non-crystalline In-Ga oxide of metal composition In:Ga = 3:1, O atom (bonded to 2 In and 1 Ga; 3.29 Å from the defect) at an O vacancy (charge 0; the missing O was bonded to 2 In and 1 Ga; nearest metals In at 1.9 Å, In at 2.1 Å, Ga at 2.1 Å, In at 3.4 Å and In at 3.5 Å) by HSE06 on r2SCAN geometries (remark: such values missed their lab check; a learned potential made the glass; it may ionize in a larger cell) → C_Q(¹⁷O) 4.18 MHz
reaction Hf(CH3O)(MeCp)2(CH3)* → Hf(cyclo[C(CH2)CHCHCHCH])(CH3O)(MeCp)(CH3)* + H* on Si-terminated HfSi(210) (axes b < c < a) by harmonic transition-state theory on RPBE//rev-vdW-DF2 (remark: an adsorbate's ring lies on the surface, and has nearly left its metal) → common logarithm of the rate constant of the back reaction in s⁻¹ per site, at 300 °C and unit coverages 5.2
H scission step AlH2(N(CH3)3)* → AlH(N(CH3)3)* + H* on the (111) facet of Pt by r2SCAN+rVV10//rev-vdW-DF2 (remark: this method puts whole depositions too far uphill; a pose with a barely broken bond is lower) → energy of reaction with all species adsorbed separately -3.86 eV
Ag in the Σ7 (0001) twist grain boundary of HCP Ru, one solute atom per 1.33 nm² by RPBE (remark: only its sign in r2SCAN was checked against measurements) → Rice-Wang change in work of separation per solute atom, solute left in its as-cleaved position (negative if embrittling) -1.04 eV
baddeleyite-type HfO2, tin atom occupying a hafnium lattice site neighboring a calcium atom occupying a hafnium lattice site, charge -1, spin 1/2, about C1 symmetry, nucleus: Hf with 7 O at 2.03 to 2.28 Å, 3.84 Å from the atom with the most spin by DD-PBE0 on HSE06 geometries (remark: this charge is never the stable one; the isotropic part lacks core polarization) → isotropic component of the ¹⁷⁷Hf hyperfine tensor -3.20 MHz, ¹⁷⁷Hf dipolar HFC A_dip (A∥ = A_iso + 2A_dip) 1.79 MHz
a free-standing (001) film of 6 cation layers cut from monoclinic (P21/c) ZrO2, 2×1 cell, bare, doped with 1 Ge for Zr per 54 Å² cell, dopants in the middle layers by r2SCAN+rVV10 (remark: not checked against measurements; the doped film is only metastable; the k-mesh can miss a band edge) → ionization energy of the surface with the higher vacuum level 8.18 eV, E_vac − E_VBM at the surface with the lower E_vac 8.02 eV, depth of the conduction band minimum below the higher of the two surface vacuum levels 3.99 eV, electron affinity (EA) on the lower-vacuum-level side 3.84 eV, calculated band-gap energy (counting any surface states) 4.2 eV
pristine p(2×2)-reconstructed Si0.5Ge0.5(100) slab with tilted dimers after O adsorption at 19.6 per nm², 1.23 nm² cell by HSE06//r2SCAN+rVV10 (remark: a rebuilt layer, which a real surface needn't reach; one random arrangement of the alloy; r2SCAN+rVV10 missed its lab check on level shifts) → ΔE_vac vs. the unmodified surface (referenced to the potential deep in the slab) 0.00 eV
gaseous SbCl2(NHtBu), name: (tert-butylamido)dichloroantimony by ωB97M-V//ωB97X-D3(BJ) → N 2p character of the orbital vacated on vertical ionization 71 %, C 2p character of the orbital vacated on vertical ionization 12 %, Cl 3p character of the orbital vacated on vertical ionization 9 %, root-mean-square orbital radius r_rms of the electron removed by vertical ionization 1.7 Å
interstitial O near the interface of orthorhombic Hf0.5Zr0.5O2(100) on amorphous SiO2, 0.8 Å into the amorphous SiO2 from interface 2, bonded to 1 O + 1 Si at charge +2, bonded to 1 Hf + 2 Si at charge -2 by HSE06 (remark: one site in one model; shallow levels aren't counted; includes a wider rearrangement of the stack; its rebonding leaves an atom further out short of a bond) → preferred charge state with E_F at the top of the valence band of orthorhombic Hf0.5Zr0.5O2 2 e, stable charge state with the Fermi level at the CBM of orthorhombic Hf0.5Zr0.5O2 -2 e
Cu substituting for Si at the coincidence interface of tetragonal WSi2(110) with N-terminated TiN(111), most stable site, one solute atom per 0.71 nm², matched at 4:9 surface cells, rotated by 0.2°, TiN strained by 1.2% and 0.4% by r2SCAN (remark: an idealized interface, with no sites tried inside the TiN) → distance between the copper solute and its closest silicon neighbor 2.41 Å, distance between the copper solute and its closest tungsten neighbor 2.69 Å, Bader charge of the Cu solute 0.01 e, site volume of the Cu solute from Voronoi tessellation 16.2 Å3
amorphous Ga2O3 (a-Ga2O3), Ga atom (bonded to 4 O; 3.19 Å from the defect) at interstitial H (charge -1; as a hydroxyl; nearest metals Ga at 2.4 Å, Ga at 2.4 Å, Ga at 2.5 Å, Ga at 3.0 Å and Ga at 3.2 Å) by HSE06 on r2SCAN geometries (remark: such values missed their lab check; a learned potential made the glass; metals trap two of the electrons) → ⁷¹Ga quadrupolar coupling constant C_Q -15.9 MHz
bare ZrO2(-111) in the monoclinic phase, reaction TiCl3* → TiCl2* + Cl* (further dissociation; following TiCl4 → TiCl3* + Cl*; the grafted Ti is bonded to two O of the surface), 1.33 nm² cell by ωB97M-V//r2SCAN+rVV10 (remark: not checked against measurements) → ΔE_rxn -0.16 eV
gaseous RhH(C2H4)CpF by ωB97X-D3(BJ) → μ 4.79 D
a shorted capacitor of wurtzite AlN (0001) between Pt(111) electrodes, 8 cation planes thick, fcc Pt strained to fit the film, abrupt single-domain model, with 1 N added for each outermost cation at its top interface, polarized toward the top interface by TASK on r2SCAN+rVV10 geometries (remark: the same calculation in HSE06 missed its lab check; an electrode reconstructed) → electron barrier Φ_e at the interface with negative bound polarization charge 4.33 eV, electron Schottky barrier height with polarization pointing toward the interface 3.11 eV, depth of the valence-band maximum below the electrode Fermi level (P away from the interface) 1.65 eV, E_F − E_V at the interface that the polarisation points towards 2.86 eV
carbon interfacial diffusion at the coincidence-lattice interface of Cu(111) against Al-terminated Al2O3(0001) in its α phase, matched at 13:4 surface cells, rotated by 13.9°, Al2O3 strained by -4.2% and -4.2% by RPBE (remark: the same calculation in r2SCAN missed its lab check; an idealized interface; the cell's two interfaces act on each other across the thin layer) → E_m(C_i) along [-101] 0.75 eV, E_m(C_i) along [1-21] 0.75 eV
reaction Zr(C2H5)Cl3* + H* → ZrCl3* + C2H6* on Al-terminated D023-ZrAl3(110) by rev-vdW-DF2 (remark: this method puts whole depositions too far uphill) → energy of reaction with all species adsorbed separately 0.27 eV
AlCl2(Me-amd) + e⁻ → AlCl2 + Me-amd⁻ (gas-phase DEA), Me-amd: N,N'-dimethylacetamidinato by CCSD(T)//ωB97X-D3(BJ) (remark: not checked against measurements) → thermochemical threshold at 0 K 3.64 eV
clean C54 TiSi2(001) surface, surface Ti atom (bonded to 7 Si, and to O and C of the adsorbate; level with the adsorbate-free surface's top heavy atom) beside intact adsorbed COS, coverage 0.64 per nm² by RPBE ΔSCF on r2SCAN+rVV10 geometries (remark: its lab check passed, but had no case like this; the thin slab distorts; the surface is metastable, as it has a lower form; partly dissociated, with a bond stretched by over 18%) → XPS chemical shift of Ti 2p3/2 from the substrate component 0.62 eV
wurtzite GaN, cadmium atom occupying a gallium lattice site neighboring a boron atom occupying a gallium lattice site, charge -1, C1 symmetry, local vibrational mode: the 3rd highest of 7 by r2SCAN (remark: may lie within the host's longitudinal optical band) → mode kinetic energy fraction on the defect B 0.21, fractional contribution of a nearby nitrogen atom to the kinetic energy of the mode (greater of 2 such contributions) 0.14, modal KE fraction (N neighbour, 1.71 Å from defect B) 0.09, modal KE fraction (N neighbour, 1.57 Å from defect B) 0.08, modal KE fraction (N neighbour, 1.69 Å from defect B) 0.08, fractional contribution of a nearby nitrogen atom to the kinetic energy of the mode (lesser of 2 such contributions) 0.08
gaseous Mo(CO)5, name: pentacarbonylmolybdenum by PBE0-D3(BJ)//ωB97X-D3(BJ) → AEA 2.00 eV
the reaction AlH3(N(CH3)3)* → AlH3* + N(CH3)3* on Mo(110) precovered with 3.6 N(CH3)2 per nm², 1.12 nm² cell by harmonic transition-state theory on r2SCAN+rVV10//rev-vdW-DF2 (remark: the same calculation in rev-vdW-DF2 missed its lab check on clean surfaces' barriers; the layer rearranges into a higher form than its reference, and a lower one may exist; no saddle, and the path may rise further; may be too fast, as any rise to the separated fragments isn't counted) → log10 of the reactive uptake coefficient at 300 °C, excluding site blocking by the layer 0.0
formation of Ga(SiHClCH3)(CH3)2 from Ga(CH3)3 and SiHCl via gas-phase insertion by PBE0-D3(BJ)//ωB97X-D3(BJ) → Δ_rH(298 K) -230.1 kJ/mol
bare Ir(111), band of the skeletal bend at CH bonded to two C and Ir (mixed with the rock of CH3 bonded to Pt; skeletal bend at Pt bonded to four C and three Ir; the higher in wavenumber of 2 such; one mode per cell) at the reacting site after the step Pt(MeCp)Me3 → Pt(MeCp)Me2* + Me*, 1.0 nm² cell by r2SCAN+rVV10 (remark: such values missed their lab check in r2SCAN+rVV10; other bonds also changed, which the equation doesn't show; the product may have lower forms) → harmonic frequency 801 cm^-1
third transition state of the In-P cleavage reaction in the aqueous etching of InP by HF (modeled with the In(OH)2(H2O)-PH2 cluster), 2 further explicit waters, etchant at 1 mol/L, a path on which the metal first binds the new group; at this point: In-P breaks by B3LYP-D4/C-PCM → d(In–P) for the bond to the leaving group 3.517 Å, modulus of the imaginary frequency ω_i 46 cm^-1
the reaction CHCN* → CH* + CN* on Co/Si-terminated CoSi2(110) by harmonic transition-state theory on rev-vdW-DF2 (remark: this method missed its lab check on barriers; the barrier may be too low, as DFT didn't follow the whole path) → log₁₀ of the forward rate constant k_f (s⁻¹) at 200 °C 0.4, log₁₀ of the forward rate constant k_f (s⁻¹) at 300 °C 2.6, log₁₀ of the forward rate constant k_f (s⁻¹) at 400 °C 4.1, common logarithm of the rate constant of the back reaction in s⁻¹ per site, at 300 °C and unit coverages 5.0
the gas-phase protolysis Ta(CH3O)(CH3)2Cl2 + CH3OH → Ta(CH3O)2(CH3)Cl2 + CH4 by ωB97X-D3(BJ) → reacting Ta-C bond length in reactant 1 2.15 Å, Mayer bond order in reactant 1 of the Ta–C bond involved in the reaction 1.08, first reactant's Hirshfeld charge on tantalum 0.69 e, length of the hydrogen–oxygen bond that reacts in the second reactant 0.96 Å, Mayer bond order of the reacting H-O bond in the second reactant 0.98
non-crystalline In-Zn oxide of metal composition In:Zn = 2:1, O atom (bonded to 3 In and 1 Zn; 3.87 Å from the defect) at interstitial H (charge -1; as a hydroxyl; nearest metals In at 2.4 Å, In at 2.7 Å, In at 2.7 Å, In at 2.8 Å and Zn at 2.8 Å) by r2SCAN (remark: not checked against measurements; a learned potential made the glass; the structure isn't a minimum in HSE06; it may ionize in a larger cell; metals trap two of the electrons, and in HSE06 such forms are almost never as stable as charge +1; without the cell's charged background, about 0.2 eV higher per unit of positive charge; with the core hole its sign may differ) → O 1s XPS binding energy shift (initial-state approximation) referenced to the mean of all O sites in the defect-free film 0.38 eV, O 1s binding energy shift in the initial-state approximation, relative to the same atom without the defect 0.03 eV
GaF3 (01-12) facet at its site of sixfold coordination, reaction Ga(C2H5)* + F* + C2H6(g) → Ga(C2H5)2* + HF(g) at a top Ga atom (originally bonded to 6 F), 2.01 nm² cell by HSE06-D3(BJ)//r2SCAN+rVV10 (remark: not checked against measurements; a state may be metastable) → ΔE of ligand uptake 2.31 eV
amorphous As2Se3, reaction Se-Se + H2 → Se-H + H-Se of one molecule with one Se-Se bond, at one 2.37 Å bond picked for a low product, with the attacked Se bonded to 1 Se and 1 As, and the leaving Se to 1 Se and 1 As at an angle of 97° to the bond, with the molecule beside it, before it reacts by r2SCAN+rVV10 (remark: a learned potential made the glass) → Se(attacked)–Se(leaving) distance 2.37 Å, Se–H distance (attacked atom to the molecule's attacking atom) 4.60 Å, H(attacking)–H(transferred) distance 0.75 Å, distance d(Se–H) between the leaving and transferred atoms 4.11 Å
amorphous Y2O3, one He atom, at one cell's bottleneck, in a ring of 3 Y and 3 O atoms, centred 1.77 Å from the nearest atom of the undisturbed glass, closest contact He to O 2.06 Å by PBE0-D3(BJ) on r2SCAN+rVV10 geometries (remark: not checked against measurements; a learned potential made the glass; bonds of the glass change; counted from a lower form of the glass) → E_TS − E_gas for permeation (TS: highest point of the easiest path through the glass, gas: free-gas reference state) 1.57 eV, energy barrier for diffusion along the easiest path through the glass (highest point minus lowest-energy site) 1.37 eV
α-cristobalite SiO2(101) with 2.4 OSiMe3 and 2.4 OH per nm², C atom (in a molecule with no bond to the surface; bonded to 2 H and 2 C; one of 2 alike) of intact adsorbed 3-hexyne, coverage 0.61 per nm² by r2SCAN ΔSCF on r2SCAN+rVV10 geometries (remark: its lab check passed, but had no case like this; one of several forms of this termination; at best metastable, as a reacted form is lower) → E_B(C 1s) (adsorbate-free surface E_vac = 0, calibrated to one experimental line) 290.64 eV
the reaction Rh(acac)(CO)2* → Rh(CH3C(O)CHC(CH2)O)(CO)2* + H* on Rh(111) precovered with 7.6 CO per nm², 1.57 nm² cell, acac: acetylacetonate by optB88-vdW//rev-vdW-DF2 (remark: the same calculation in rev-vdW-DF2 missed its lab check on clean surfaces' barriers; the barrier may be far too high, as the path may not begin at the reactant's lowest pose) → intrinsic activation energy of the surface step, from the adsorbed reactant 1.10 eV, apparent activation energy relative to the gas-phase reactant -1.44 eV, TS energy shift, covered minus clean surface, gas-referenced 1.40 eV